DFT results

Compound  Space group  System  Theory  Remark  Result
amorphous multicomponent oxide with In, Ga and Zn cations in a mole ratio of 1:3:2  -  O atom (bonded to 1 In, 2 Ga and 1 Zn at 1.92 to 2.17 Å), defect-free, quenched sample 4  HSE06 on r²SCAN geometries  such values missed their lab check; a learned potential made the glass  ¹⁷O QCC (C_Q) -4.00 MHz
single Sn atom on free-standing ML 1T-TiS2 with a top-bottom S vacancy pair at the shortest possible separation  -  where it lands  r²SCAN+rVV10  this method missed its lab check  out-of-plane distance from the center plane of the sheet 2.85 angstrom
NH2 adsorbed on Rh(111) precovered with 1.3 acac per nm²  -  1.57 nm² cell, acac: acetylacetonate  r²SCAN+rVV10//rev-vdW-DF2  the same calculation in rev-vdW-DF2 missed its lab check on clean surfaces; the slab's lower magnetic state isn't used  formation energy relative to NH3(g) and H2(g) -0.60 eV
(Na, Sc) co-doped layered hexagonal ZnO with 4.17% Na and 4.17% Sc on the cation sites, layers held flat  -  stress-free, one quasi-random Zn44Na2Sc2O48 cell  r²SCAN+rVV10  not checked against measurements  energy above the wurtzite phase 78.2 meV per formula unit
amorphous SiO2 surface with an OH density of 4.1 nm⁻²  -  reaction [C4H12NSi]* + Ru(cymene)(chd) → [C4H12NSi]Ru(cymene)* + chd (Ru(cymene)(chd) = (1,3-cyclohexadiene)(p-cymene)ruthenium) at a full inhibitor layer of bis(dimethylamino)dimethylsilane (bound by SiMe2(NMe2)2 + H* → SiC4H12N* + C2H7N; 2.1 per nm²), less one molecule per cell,, 1.45 nm² cell, gas at 10 Pa  transition-state theory on optB88-vdW//r²SCAN+rVV10  not checked against measurements; from a constrained structure, not a true saddle; one patch of a glass that a learned potential made; the reference layer relaxed to a lower form; the slab has a lower form; the true top may be higher; with estimated vibrations  log10[k(250 °C)/s⁻¹] for the adsorbed precursor state reacting -13.3
germanium  -  Zn_i, net spin 0 μB at charge +2 and 1 μB at charge +1  DFT (r2SCAN)  one charge would lose its carrier to a band; such barriers missed their lab check, and real ones can be far lower  classical barrier for hole capture at charge state +1 (configuration-coordinate diagram) 0.51 eV; Marcus barrier height for hole trapping at the defect with charge +1 0.45 eV
Ru substituting for Sc at the Σ5 (210)[001] symmetric tilt grain boundary in L12 Al3Sc  -  0.89 solute atoms per nm²  PBEsol + Landauer transport  the same calculation in r2SCAN missed its lab check on pure metals' clean boundaries; may not be converged; the boundary changed form in its last relaxation  additional specific resistance due to the solute 0.34 fΩ m²; specific resistance 1.82 fΩ m²; average reflection probability R 51.3 %; area-normalised Landauer conductance, G/A 0.2817 ×10¹⁵ S/m²
restructured a-Al2O3 with OH groups after adsorption of 7.2 HF molecules per nm²  -  removal of one surface atom as AlF3(g), 1.11 nm² cell  RPBE//r²SCAN+rVV10  not checked against measurements; a rebuilt layer, which a real surface needn't reach; an upper bound; one patch of a glass that a learned potential made  removal energy at the easiest site found, with any ligands taken from the surface 2.13 eV
amorphous In2O3  -  In atom (bonded to 6 O at 2.09 to 2.35 Å) (the higher in coupling of 2 such), defect-free, quenched sample 1  LAK on r²SCAN geometries  such values missed their lab check, which had only other elements; a learned potential made the glass  C_Q(¹¹⁵In) 237 MHz
amorphous Ta2O5 surface with an OH density of 4.7 nm⁻²  -  reaction OH* + EtOH → OEt* + H2O (EtOH = ethanol), 1.27 nm² cell, gas at 10 Pa  transition-state theory on ωB97M-V//r²SCAN+rVV10  r2SCAN+rVV10 missed its lab check on sticking probabilities; one patch of a glass that a learned potential made; the slab has a lower form  Ea(from adsorbed state, 250 °C) in the Arrhenius rate law 0.75 eV; log10[k(250 °C)/s⁻¹] for the adsorbed precursor state reacting 5.3; log10(k_rev/s⁻¹) at 250 °C 7.7; log10 of the fraction of impinging molecules that react at 250 °C -0.9
SiF3 adsorbed on Ir(211) already carrying 16.4 Si adatoms per square nanometre  -  1.09 nm² cell  rev-vdW-DF2  this method missed its lab check on clean surfaces; the surface itself rearranges; the layer rearranges into a lower form than its reference; the layer is metastable  formation energy referenced to gas-phase HF, SiH4 and H2 -4.67 eV; change in adsorption energy relative to the clean surface (positive = weaker binding) 0.57 eV
pristine Ru(0001)  -  reaction Ru(tmm)(CO)3 → C7H5O3Ru* + H* (by C-H scission; Ru(tmm)(CO)3 = tricarbonyl(trimethylenemethane)ruthenium) at a full inhibitor layer of ethanethiol (bound by EtSH → C2H5S* + ½ H2; 6.3 per nm²), less one molecule per cell,, 1.57 nm² cell  r²SCAN+rVV10  not checked against measurements; an unconfirmed saddle; the inhibitors move aside, over an unknown barrier  energy of the transition state with respect to the separated reactants 1.72 eV; Ea from the adsorbed state 2.23 eV; transition-state energy difference between the inhibited and uninhibited surfaces (inhibited − uninhibited, each at its best site) 5.35 eV
La5Cu4P4O4Cl2  I4/mmm  r2SCAN structure  r²SCAN+SOC  -  ⟨vF⟩ 4.62 ×10⁵ m/s
amorphous In-Ga-Zn oxide (In:Ga:Zn = 2:1:1)  -  In atom (bonded to 5 O; to 6 O without the defect; 2.14 Å from the defect) at an O vacancy (charge 0; the missing O was bonded to 3 In and 1 Zn; nearest metals Zn at 1.8 Å, In at 1.9 Å, In at 2.1 Å, In at 2.2 Å and In at 3.6 Å)  HSE06 on r²SCAN geometries  such values missed their lab check, which had only other elements; a learned potential made the glass; includes a lasting rearrangement of the glass; the sign means little, as η is near 1  C_Q(¹¹⁵In) 175 MHz
α-AlF3(11-20)  -  reaction Al* + 3 F* + 3 H2(g) → Al vacancy + AlH3(g) + 3 HF(g) at a top Al atom (originally bonded to 5 F), 1.39 nm² cell  ωB97M-V//r²SCAN+rVV10  r2SCAN+rVV10 missed its lab check on which materials etch  overall reaction energy per atom removed 9.11 eV
coherent epitaxial Rh film on Zr(0001)  -  1 monolayer  r²SCAN+rVV10  the slab's magnetism may be an artefact  electronic work function (EWF) 4.30 eV; shortest interfacial bond length to substrate Zr 2.54 angstrom; magnitude of the Hirshfeld spin population N↑ − N↓ per atom in the top layer 0.00 μB; d-band center of the top layer relative to the Fermi level -1.57 eV
gas-phase reaction InMe2(OiPr) + H2O → InMe2(OH) + iPrOH  -  -  transition-state theory on PBE0-D3(BJ)  not checked against measurements; the saddle lies below the separated products; the reactants first form a complex; the barrier from the reactants' complex may be much higher; at the collision or kT/h limit  log10 of the pseudo-first-order rate constant in s⁻¹ at 100 Pa of co-reactant and 300 °C 6.9
the reaction COOH* → CO* + OH* on Mo(111)  -  -  RPBE//rev-vdW-DF2  -  forward activation barrier from the adsorbed reactant 0.16 eV
amorphous In-Ga-Zn oxide (In:Ga:Zn = 1:1:4)  -  In atom (neighbours O at 2.09, 2.13, 2.13, 2.14 and 2.18 Å; nearest metal Zn at 3.02 Å; 2.79 Å from the defect) at interstitial H (charge 0; as H on metal; nearest metals Zn at 1.7 Å, In at 2.0 Å, Zn at 2.7 Å, In at 2.8 Å and Zn at 3.2 Å)  HSE06 on r²SCAN geometries  a learned potential made the glass; the structure isn't a minimum in HSE06; this method's Ga and In couplings were 30 to 70% too small in two measured radicals; the isotropic part lacks core polarization; this form is never the stable one in HSE06  ¹¹⁵In hyperfine tensor average (Axx + Ayy + Azz)/3 -54.2 MHz; A_min(¹¹⁵In) (hyperfine principal value of smallest magnitude) -52.2 MHz; principal ¹¹⁵In hyperfine coupling constant of intermediate magnitude -54.4 MHz; largest-magnitude eigenvalue of the In-115 hyperfine matrix -55.8 MHz
H-passivated Si(100)-2×1 surface made up of H–Si–Si–H dimers  -  gain peak (mostly the symmetric C-H stretch of CH2 bonded to C and Si) in the infrared difference spectrum (after less before, reacting groups only, field normal to the surface, 20 cm-1 line width) of the step Si-H* + Si(nPr)Cl3 → Si-Si(nPr)Cl2* + HCl, 1.2 nm² cell  r²SCAN+rVV10  the product may have lower forms  band position (harmonic approximation) 2995 cm⁻¹
titanium trialuminide  #139  Li_Al, the lowest of the inequivalent sites, rich limits set by the pure elements or spontaneous vacancies, ignoring other compounds  RPBE on r²SCAN geometries  not checked against measurements  E_sol(Li), Ti-rich, μ_Li = E_bulk(Li) 0.54 eV; E_sol(Li), Al-rich, μ_Li = E_bulk(Li) 1.06 eV
SO2 adsorbed on bare cubic TaN(100), distorted  -  coverage 0.65 per nm², intact  r²SCAN+rVV10  distant slab atoms move, so it may depend on the cell's size; the thin slab distorts; the surface is metastable, as it has a lower form  total Bader charge summed over the adsorbate atoms, net of nuclear charge -1.26 e; work function change upon adsorption 0.44 eV
β-Si3N4(0001) with 6.0 OH and 6.0 NH per nm²  -  etch step (*N)2(*NH)SiF + H2O(g) → (*N)(*NH)SiF(OH) + *NH (H2O breaking the Si-N back bond (to *N)), 1.50 nm² cell  HSE06-D3(BJ)//r²SCAN+rVV10 with a CCSD(T) cluster correction  not checked against measurements; the surface is metastable, as it has a lower form  reactant adsorption energy (negative if bound) -0.51 eV; product energy relative to the separated reactants 0.52 eV
aqueous-phase reaction in which H2O2 oxidizes the Ge-H bond of a GeH(SiH3)F-H cluster used to model SiGe  -  3 further explicit waters, etchant at 1 mol/L, a second alternative to the lowest path found, multistep oxidation  PBE0-D3(BJ)/SMD//B3LYP-D4  this method missed its lab check; rough, as a constrained structure stands in for a saddle; a closed shell was kept, though an open one is lower; ωB97M-V's barriers for Ge and SiGe are far above those from measured etch rates  Gibbs free energy of activation ΔG‡ at 25 °C for the greatest climb from the reactants or any previously reached minimum 139.6 kJ mol⁻¹
the reaction RhCl(PF3)2* + AlCl2* → Rh(PF3)2* + AlCl3* on Al/Rh-terminated RhAl(110)  -  -  r²SCAN+rVV10//rev-vdW-DF2  this method puts whole depositions too far uphill  ΔE_rxn (species adsorbed separately) -0.74 eV
a-InGaZnO4 model prepared by cooling at 3 K/ps  -  O atom (bonded to 3 In and 1 Zn; 3.22 Å from the defect) at interstitial H (charge +1; as a hydroxyl; nearest metals Ga at 2.5 Å, Ga at 2.5 Å, In at 2.7 Å, In at 2.7 Å and In at 3.0 Å)  DFT (r2SCAN)  such values missed their lab check; a learned potential made the glass; the sign means little, as η is near 1  ¹⁷O QCC (C_Q) 2.59 MHz; quadrupolar asymmetry parameter ηQ 0.95
hydroxylated monoclinic HfO2(-111), with 2.3 terminal OH and 2.3 bridging OH per nm²  -  surface O atom (bonded to 3 Hf, and to Zr of the adsorbate; 1.3 Å below the adsorbate-free surface's top heavy atom) beside the adsorbed product of the step O-H* + Zr(NMe2)4 → O-Zr(NMe2)3* + HNMe2, coverage 0.76 per nm²  r²SCAN+rVV10  the product may have lower forms  O-Hf bond length (min) 2.20 angstrom; max. O-Hf bond distance 2.27 angstrom; d(O–Zr_ads) 2.22 angstrom
InAs (F-43m) with C on 1.56% of the As sites (2.8×10²⁰ cm⁻³)  -  periodic array of neutral dopants, at the undoped r2SCAN+rVV10 lattice, no spin-orbit coupling  DFT (r2SCAN)  the same calculation in HSE06 missed its lab check  shift of the absorption edge to higher energy 0.200 eV; hole conductivity effective mass 0.477 mₑ; unscreened free-carrier plasma energy 0.896 eV
first intermediate in the aqueous cleavage of the Si-O bond of SiF3-OGe(OH)3 (a cluster model of SiGe's oxide) by water  -  3 further explicit waters, in pure water, associative path; at this point: adduct  ωB97M-V/SMD//B3LYP-D4  -  Wiberg bond index (WBI) for the Si-O bond to the departing group 0.72; IAO-derived charge of the silicon center 2.04 e; partial charge on the leaving oxygen from intrinsic atomic orbital analysis -0.98 e
Cu2O(100) with 5.6 bridging OH/nm² (model of native copper oxide)  -  H2 adsorbed on a full inhibitor layer of acetylacetone (enol) (bound by Hacac + OH* → C5H7O2* + H2O; 2.8 per nm²), 1.43 nm² cell  transition-state theory on r²SCAN+rVV10  this method missed its lab check on layers' densities and losses  log10 of the frequency factor for molecular desorption in s⁻¹ at 250 °C 12.2; 150 °C rate constant for desorption as the intact molecule, as log10(k/s⁻¹) 12.8; 250 °C rate constant for desorption as the intact molecule, as log10(k/s⁻¹) 12.7; 350 °C rate constant for desorption as the intact molecule, as log10(k/s⁻¹) 12.6; 450 °C rate constant for desorption as the intact molecule, as log10(k/s⁻¹) 12.5
gaseous SiCl2(OH)  -  name: dichloro(hydroxo)silicon  ωB97X-D3(BJ)  -  maximum Hirshfeld spin population on a single Cl atom 0.12; Hirshfeld spin on the coordinated OH group 0.09
amorphous In-Ga-Zn oxide (In:Ga:Zn = 3:1:2)  -  Ga atom (bonded to 5 O; 3.66 Å from the defect) at interstitial H (charge -1; as H on metal; nearest metals In at 1.7 Å, Zn at 2.4 Å, Zn at 2.4 Å, Zn at 2.5 Å and In at 2.8 Å)  LAK on r²SCAN geometries  such values missed their lab check; a learned potential made the glass; usually not the lowest form at this charge; the sign means little, as η is near 1  ⁷¹Ga NMR quadrupolar coupling parameter C_Q 9.6 MHz